Computed values

Crystal & Space group & Case & Theory & Remark & Result \\
\hline
NaRhZrO$_{4}$ & #74 & antisite Na on the Rh sublattice (NaRh), at the chemical potential limit most favorable to the defect & r2SCAN with HSE06 band edges & further charges may be stable & formation energy E$_{f}$ of the defect with charge -1 for a Fermi level at the top of the valence band 1.42 eV; formation energy E$_{f}$ of the defect with charge -2 for a Fermi level at the top of the valence band 2.30 eV \\
Y$_{6}$PdTe$_{2}$(001) slab & #62 & top layer Te, then Y and Y & r2SCAN+rVV10 & - & work function 3.27 eV \\
Sr$_{2}$BN$_{2}$F & #62 & C on the N site (CN), 4c site (0.15, 0.25, 0.93) & r2SCAN with HSE06 band edges & - & full width at half maximum of the emission band at 300 K for electron capture at charge 0 0.55 eV \\
Bi$_{0.5}$Sc$_{0.5}$FeO$_{3}$ & #161 & random alloy & r2SCAN+U & - & volume 11.7 A^3/atom \\
BaMg$_{3}$TiN$_{4}$ & #8 & N-site vacancy (VN), 2a (0.62, 0, 0.37) & DD-RSH-CAM & further charges may be stable & ε(2+/3+) − E$_{v}$ 0.96 eV; E$_{c}$ − ε(2+/3+) 2.83 eV; ε(1+/2+) − E$_{v}$ 1.72 eV; E$_{c}$ − ε(1+/2+) 2.07 eV; ε(0/1+) − E$_{v}$ 2.88 eV; E$_{c}$ − ε(0/1+) 0.91 eV \\
PbI$_{2}$ (lead iodide) & #164 & - & r2SCAN+rVV10 & - & exfoliation energy (E$_{exf}$) 11.4 meV/Å²; per-atom exfoliation energy 68 meV atom⁻¹; monolayer E$_{vac}$ − E$_{VBM}$ 6.62 eV \\
Ba$_{2}$CaPd$_{3}$O$_{6}$ & #69 & Co on the Pd site (CoPd), 8g (0.33, 0, 0), in the defect's most favourable growth limit & r2SCAN with HSE06 band edges & - & formation energy E$_{f}$ of the defect with charge +1 for a Fermi level at the top of the valence band -0.89 eV; formation energy E$_{f}$ of the defect with charge 0 for a Fermi level at the top of the valence band 0.51 eV; formation energy E$_{f}$ of the defect with charge -1 for a Fermi level at the top of the valence band 3.08 eV \\
hexagonal perovskite rubidium nickel chloride(10-10) slab & - & top layer Rb, then Cl, from the bulk band edges & HSE06 & - & CBM depth below vacuum 2.40 eV \\
BaAg$_{2}$CuV$_{2}$O$_{8}$ & #2 & neutral vanadium-site vacancy (v$_{V}$), 2i site at (0.33, 0.67, 0.37), V-rich conditions & r²SCAN & - & formation energy 11.35 eV \\
ordered Mg$_{0.75}$Zn$_{0.25}$O & #8 & O-site vacancy (VO), 2a (0.3, 0, 0.3) & r2SCAN with HSE06 band edges & further charges may be stable & unpaired electron number in the q = +2 state 0.00; unpaired electron number in the q = +1 state 1; unpaired electron number in the q = 0 state 0.00 \\
alpha-SnO & P4/nmm & Na on Sn's site next to a vacancy of O & HSE06 & - & E$_{bind}$ for (Na$_{Sn}$–V$_{O}$)$^{1+}$ formed from Na$_{Sn}^{1-}$ + V$_{O}^{2+}$ (energy cost of separating the pair) 0.60 eV \\
zincblende gallium phosphide & #216 & Si on the Ga site (SiGa), at the chemical potential limit most favorable to the defect & r2SCAN with HSE06 band edges & - & formation energy ΔE$_{f}$ with the Fermi level at the center of the bandgap 0.31 eV \\
BaMg(CO3)2 & R-3 & Mg on Ba's site & r2SCAN with HSE06 band edges & further charges may be stable & unpaired electron number in the q = +1 state 1; unpaired electron number in the q = 0 state 0.00 \\
rocksalt barium telluride & #225 & Sb on the Te site (SbTe) & r2SCAN+rVV10 with HSE06 band edges & - & zero-phonon line for electron capture in charge state 0 1.28 eV; structural relaxation energy after a defect of charge 0 captures an electron 0.29 eV; average phonon energy ⟨ħω⟩ for electron trapping at a defect of charge 0 13 meV; lower bound to the Huang-Rhys S factor for electron capture at a centre in charge state 0 22.0; classical nonradiative multiphonon (NMP) barrier for electron capture in charge state 0 0.85 eV; luminescence peak if a centre of charge 0 captures an electron radiatively 0.99 eV \\
K$_{2}$HfF$_{6}$ (potassium hexafluorohafnate) & #225 & (111)-oriented surface, top layer KF$_{3}$, then Hf & r²SCAN & - & mean of the two principal surface stresses (tension positive) -0.1 N/m \\
Magnéli phase V$_{5}$O$_{9}$(010) slab & - & top layer O, then 2 O and, on the other side, top layer V, then O & r²SCAN & - & average surface energy 1.27 J/m²; average isotropic surface stress (positive = tensile) 0.1 N/m \\